Crystal; Symmetry; Case; Method; Remark; Isotropic hyperfine constant a(²⁹Si) [MHz]; ²⁹Si dipolar hyperfine coupling T (A∥ = a_iso + 2T) [MHz]
diamond cubic Si; Fd-3m; Cu on Si's site, charge +1, spin 1, about C3v symmetry, nucleus: Si with 4 Si at 2.35 to 2.36 Å, 3.85 Å from the atom with the most spin, mean of 6 alike; DD-PBE0 on HSE06 geometries; "the ground state is unsure; the isotropic part lacks core polarization"; -2.89; -2.15
4H-SiC; P63mc; B on C's site next to a vacancy of C, 4H polytype, charge 0, spin 1/2, on the quasi-cubic site of C and the quasi-cubic site of C, about C1 symmetry, nucleus: Si with 3 C at 1.86 to 1.92 Å, 3.01 Å from the atom with the most spin; DD-PBE0 on HSE06 geometries; "rough, as it's sensitive to the k-mesh; the isotropic part lacks core polarization"; -47.3; -9.55